Calculated properties

interstitial O near the a-SiO2/a-InGaZnO4 interface, 1.2 Å into the amorphous InGaZnO4 from interface 1, bonded to 1 In + 1 O at charge +2, bonded to 2 Ga + 1 In at charge -2 by HSE06 (remark: one site in one model; includes a wider rearrangement of the stack; the defect moves or rebonds away from this site; not converged with the cell's size; this method missed its lab check) => U_eff (q = +1) 0.15 eV
first intermediate in the aqueous cleavage of the Si-O bond of Si(OH)F2-OH by H2F3⁻, 3 further explicit waters, etchant at 1 mol/L, associative path; at this point: adduct by B3LYP-D4/C-PCM => internuclear distance of the scissile Si–O bond to the leaving group 1.676 Å
rock-salt lead selenide, iridium replacing lead (IrPb) by DD-RSH-CAM => shortest Ir–Se separation, defect charge +1 2.52 Å, iridium displacement from the lattice site in the +1 charge state 0.01 Å
clean GaN(10-10), reaction C3H8(g) → CH(CH3)2* + H* (dissociative adsorption; CH(CH3)2 goes to the Ga atom and H to the N atom) at two top atoms that face each other across a trough (bare Ga and bare N), 1.32 nm² cell by transition-state theory on rev-vdW-DF2//r²SCAN+rVV10 (remark: r2SCAN+rVV10 missed its lab check on barriers) => log10 of the number of barrier crossings per second per free site from the gas at 1 Torr, 700 °C -0.3, log10 of the number of barrier crossings per second per free site from the gas at 1 Torr, 900 °C 0.2, log10 of the number of barrier crossings per second per free site from the gas at 1 Torr, 1100 °C 0.5, log10 of the rate constant in s⁻¹ from the adsorbed state at 700 °C 8.6, log10 of the rate constant in s⁻¹ from the adsorbed state at 900 °C 9.2, log10 of the rate constant in s⁻¹ from the adsorbed state at 1100 °C 9.6